At the r2SCAN + spin-orbit coupling + Boltzmann transport with a constant relaxation time level, MgZn2-type ZrRu2 (r2SCAN structure) (remark: the same calculation in r2SCAN missed its lab check on Hall coefficients for a constant mean free path; the mean Hall coefficient's sign depends on the scattering that is assumed) shows a normal Hall coefficient at 295 K (low field along a, negative for n-type conduction) of -0.227 ×10⁻¹⁰ m³/C, a R_H (ordinary, B → 0, B ∥ c, T = 295 K, negative if electron-like) of -4.13 ×10⁻¹⁰ m³/C and a direction-averaged initial slope dρ_H/dB of the ordinary Hall resistivity at 295 K (negative if electron-like) of -1.53 ×10⁻¹⁰ m³/C.
At the RPBE//rev-vdW-DF2 level, SiI3OC(CH3)(CHC(CH3)(O)) adsorbed on Co/Si-terminated CoSi2(110) (remark: the same calculation in rev-vdW-DF2 missed its lab check; a lower, chelated state may have been missed) shows an E_ads (negative if bound) of 0.17 eV and a formation energy referenced to gas-phase CH4, H2O, SiH4, HI and H2 of 4.60 eV.
At the HSE06 ΔSCF on r2SCAN geometries level, an O atom (neighbours Ga at 1.84 Å (which has 4 O), In at 2.06 Å (4 O), In at 2.22 Å (6 O); 2.46 Å from the defect) at an O vacancy (charge +2; the missing O was bonded to 2 In and 1 Ga; nearest metals Ga at 2.1 Å, In at 2.5 Å, In at 2.5 Å, Ga at 2.6 Å and Ga at 3.3 Å) in amorphous InGaZnO4 (remark: not checked against measurements; a learned potential made the glass; without the cell's charged background, about 0.2 eV higher per unit of positive charge) shows an O 1s core-level binding energy shift relative to the O average in the defect-free film of 0.35 eV.
At the r2SCAN ΔSCF on HSE06 geometries level, an O atom (bonded to 1 H at 0.97 Å and 2 Hf at 2.18 to 2.25 Å; bonded to the added H; 1.2 Å into the amorphous HfO2 from the interface) at an O vacancy with added H (charge +3; 0.3 Å into the amorphous HfO2 from the interface) in a stack of amorphous HfO2 on amorphous In3GaZn2O8 (remark: atoms' shifts narrowly missed their lab check; one small model of the interface; includes a wider rearrangement of the stack; atoms move off their sites; the passivant doesn't stay bonded at the defect) shows a XPS binding-energy shift of O 1s from the same atom's defect-free value of 2.56 eV.
At the r2SCAN on HSE06 geometries level, interstitial Mo in monoclinic HfO2 [P21/c] (charge +2, spin 1, about Ci symmetry, nucleus: O with 1 Mo at 2.08 Å and 3 Hf at 2.10 to 2.22 Å, 2.08 Å from the atom with the most spin, mean of 2 alike) (remark: the ground state is unsure; in a test radical the isotropic part was over 25% off the all-electron value) shows a ¹⁷O isotropic hyperfine coupling constant of -3.35 MHz and an anisotropic part b of the ¹⁷O hyperfine interaction (A∥ = a_iso + 2b) of -3.42 MHz.
According to CCSD(T)//ωB97X-D3(BJ), the gas-phase dissociative electron attachment e⁻ + ZrMeF3 → ZrMeF2 + F⁻ (remark: not checked against measurements) has a thermochemical threshold at 0 K of 3.55 eV.
At the HSE06 hybrid DFT level, an N dangling bond (backed by three Ga) near the interface of Al2O3 on GaN(0001) (1.2 Å into the GaN from interface 2, the N face, (000-1), of GaN against Al2O3) (remark: one site in one model) shows a net spin moment of the cell at charge 0 of 1 μ_B, a length of the shortest bond formed by the N atom, with Ga, charge state 0 of 1.937 Å, an intrinsic atomic orbital (IAO) partial charge of N in charge state 0 of -0.57 e and a maximum on-site spin moment from Hirshfeld partitioning, on N, charge state 0 of 0.77 μ_B.
At the DFT (PBEsol) level, Hf0.5Zr0.5O2 (Pca2₁) doped with Ti at 25% of the cation sublattice (stress-free, one quasi-random Hf12Zr12Ti8O64 cell, single domain, axis 1 the long one and 3 along the polarization as counted from fluorite) (remark: not checked against measurements) shows an elastic modulus C11 of 243 GPa, an elastic modulus C22 of 354 GPa, an elastic modulus C33 of 350 GPa, an elastic modulus C23 of 106 GPa, an elastic modulus C13 of 54 GPa and an elastic modulus C12 of 82 GPa.
At the HSE06 on r2SCAN+rVV10 geometries level, NaCl-type AlN with 12.5% Ca and 12.5% Ge substitution on the cation sublattice (stress-free, one quasi-random Al36Ca6Ge6N48 cell) (remark: this method missed its lab check) shows a computed band-gap energy (counting any defect levels) of 2.76 eV.
At the ωB97M-V//ωB97X-D3(BJ) level, the gas-phase ion-pair formation e⁻ + SiBr(OMe)2 → SiBr(OMe)⁻ + OCH3⁺ (rearranged) + e⁻ (remark: not checked against measurements) shows a thermochemical threshold at 0 K of 9.36 eV.
According to PBEsol on HSE06 geometries, a silicon vacancy complexed with a phosphorus substitutional on silicon in 4H-SiC (4H polytype, charge -2, spin 1/2, on the hexagonal site of Si and the quasi-cubic site of Si, about C1 symmetry, nucleus: C with 3 Si at 1.83 Å, with the most spin) has an isotropic ¹³C hyperfine coupling constant of 74.2 MHz, a b(¹³C) (where A∥ = a + 2b) of 43.4 MHz and a local spin population from Voronoi analysis of 0.497 electrons.
According to harmonic transition-state theory on RPBE//rev-vdW-DF2, the surface reaction H2* + F* → HF* + H* on the Mo(110) surface (remark: probably too high; only an estimate, as no saddle converged) has a 200 °C forward rate constant per site at unit coverages, log10(k/s⁻¹) of 7.7, a 300 °C forward rate constant per site at unit coverages, log10(k/s⁻¹) of 8.8, a 400 °C forward rate constant per site at unit coverages, log10(k/s⁻¹) of 9.6 and a log10 of the site-normalized backward rate constant in s⁻¹ at unit coverages, 300 °C of 12.9.